P63/mmc Os(10-10) on Fd-3m Ge(100)
functional: r²SCAN+rVV10
remark: this method failed a lab check: work of separation
work of separation: 3.53 J/m²